Computed values

| Crystal | Symmetry | Theory | Remark | Result |
|---|---|---|---|---|
| SrMn2P2 | I4/mmm | DFT (r2SCAN) | - | shear modulus G 29 GPa; E-modulus 74 GPa |
| SrCuGe3 | I4mm, #107 | DFT (r2SCAN) | - | plasma frequency anisotropy ω_p,mid/ω_p,max along the principal axes 1; flat-surface solar absorptance 39 %; luminous transmittance in daylight (10 nm film) 25 %; −ε′/ε″ (633 nm) 0.08; R at 633 nm 60 %; difference in %R between polarizations (λ = 633 nm) 10 points |
| CaCr2O(PO4)2 | Pnma | r2SCAN+U | the magnetic order is undecided | site magnetic moment (max.) 2.49 μ_B; μ_0M_s 0.43 T; FM stabilisation energy against the most favourable competing order 0.0 meV per magnetic atom |
| CoPt2Al4 | R-3m, #166 | DFT (r2SCAN) | - | CIE 1976 a,b chroma 8; lightness L* 80; a* value -1; colour coordinate b* 8; minimum plasma energy over polarizations 3.19 eV; plasma frequency anisotropy ω_p,mid/ω_p,max along the principal axes 0.78 |